Calculated properties

r2SCAN predicts that the silver magnesium aluminum sulfide AgMg<sub>2</sub>AlS<sub>4</sub> [I-42m] has a polaron-renormalised hole mass of 3.3 m0.
r2SCAN gives CaCu2O4 [Pmna] a polaron-renormalised hole mass of 5.6 m0.
r2SCAN+rVV10 and r2SCAN predicts that AgCuInGaTe<sub>4</sub> [I-4] has a polaron-renormalised hole mass of 0.32 m0.
r2SCAN predicts that TaNbO5 [Cc] has a polaron-renormalised hole mass of 7.7 m0.
r2SCAN predicts that Cd<sub>2</sub>GeSiP<sub>4</sub> [I-4] has a polaron-renormalised hole mass of 0.39 m0.
r2SCAN predicts that ramsdellite titanium dioxide has a polaron-renormalised hole mass of 4.9 m0.
r2SCAN predicts that coesite (silica) [C2/c] has a polaron-renormalised hole mass of 16 m0.
r2SCAN+rVV10 and r2SCAN gives Cd<sub>2</sub>SnSiAs<sub>4</sub> [I-4] a polaron-renormalised hole mass of 0.34 m0.
r2SCAN+rVV10 and r2SCAN predicts that Mg<sub>2</sub>Ga<sub>2</sub>Se<sub>4</sub>S [P-3m1] has a polaron-renormalised hole mass of 2.8 m0.
r2SCAN+rVV10 and r2SCAN gives the bismuth tin selenide Bi<sub>6</sub>SnSe<sub>10</sub> [R-3m] a polaron-renormalised hole mass of 0.48 m0.
r2SCAN predicts that Sr<sub>2</sub>SnO<sub>2</sub>S<sub>2</sub> [C2/m] has a polaron-renormalised hole mass of 4.7 m0.
r2SCAN+rVV10 and r2SCAN gives InGaAlSb3 [Imm2] a polaron-renormalised hole mass of 0.24 m0.